DFT results

Within RPBE//rev-vdW-DF2, CHCC on the Al-terminated (100) surface of NiAl (remark: the same calculation in rev-vdW-DF2 missed its lab check) is found to have a formation energy relative to CH4(g) and H2(g) of 4.37 eV.
Within rev-vdW-DF2, CH3CH2O on EtCp-precovered Mo(110) (2.3 EtCp/nm²) (1.75 nm² cell) (remark: this method missed its lab check on clean surfaces) is found to have a formation energy referenced to gas-phase CH4, H2O and H2 of 0.15 eV.
Within RPBE//rev-vdW-DF2, Hf(NH3)F2 on the Hf/N-terminated (100) surface of HfN (remark: the same calculation in rev-vdW-DF2 missed its lab check; some starts fell apart, so it may be short-lived) is found to have a ΔEf [Hf(s), HF(g), NH3(g), H2(g) reference] of -4.25 eV.
SiHCl2 on silicon-terminated tetragonal WSi2(112) with a pre-existing N(CH3)2 coverage of 4.0 per nm² (1.24 nm² cell) was studied in optB88-vdW//rev-vdW-DF2 (remark: the same calculation in rev-vdW-DF2 missed its lab check on clean surfaces), where its formation energy referenced to gas-phase HCl, SiH4 and H2 equals -2.19 eV.
H adatom on Si-terminated RhSi(011) (MnP type, b < a < c setting) with 8.2 I nm⁻² preadsorbed (1.58 nm² cell) was studied in rev-vdW-DF2 (remark: this method missed its lab check on clean surfaces), where its energy of formation from H2(g) equals -0.22 eV and its E_ads − E_ads(clean surface), positive if weaker equals 0.07 eV.
interstitial H in non-crystalline In-Si oxide of metal ratio In:Si = 5:1 (mean over sites, Fermi level at the conduction band minimum, against ½H2) was studied in DFT-r2SCAN (remark: a learned potential made the glass; not checked against measurements; some of its traps are shallow in r2SCAN, and may ionise in a larger cell), where its ΔEf (charge -1) equals 0.66 eV.
CH3C(CH3)N adsorbed on Al-terminated Ni2Al3(10-11) was studied in r²SCAN+rVV10//rev-vdW-DF2 (remark: the same calculation in rev-vdW-DF2 missed its lab check), where its formation energy referenced to gas-phase CH4, NH3 and H2 equals 1.43 eV.
Within rev-vdW-DF2, CH on CH3C/Ir(111) at a precoverage of 5.8 CH3C/nm² (1.03 nm² cell) (remark: this method missed its lab check on clean surfaces) is found to have a formation energy relative to CH4(g) and H2(g) of 0.80 eV and an E_ads − E_ads(clean surface), positive if weaker of 0.39 eV.
Within DFT-HSE06, vacant N site near the junction of Si2N2O with the (001) surface of Si (2.4 Å into the amorphous Si2N2O from interface 1, at a site bonded to 3 Si, Fermi level at the VBM of Si, against N2 molecules) (remark: one site in one model; not checked against measurements) is found to have a ΔEf, charge state 0 of 4.10 eV and a ΔEf, charge state -1 of 4.90 eV.
Within DD-PBE0, chlorine interstitial defect in amorphous In-Ga-Zn oxide of metal composition In:Ga:Zn = 1:2:1 (at a site where it rests at charge -1 as a chloride ion, with Cl bonded to In at 2.56 Å, In at 2.68 Å, Fermi level at the conduction band minimum, against ½Cl2) (remark: a learned potential made the glass; not checked against measurements; one site in one model) is found to have a ΔEf (charge -1) of -1.77 eV.
CHCHCC on the Si/Ti-terminated (0001) surface of Ti5Si3 was studied in RPBE//rev-vdW-DF2 (remark: the same calculation in rev-vdW-DF2 missed its lab check; the program warned about an electronic state), where its formation energy relative to CH4(g) and H2(g) equals 5.14 eV.
Within RPBE//rev-vdW-DF2, CH2CHC adsorbed on Pt(111) (remark: the same calculation in rev-vdW-DF2 missed its lab check) is found to have a formation energy relative to CH4(g) and H2(g) of 3.75 eV.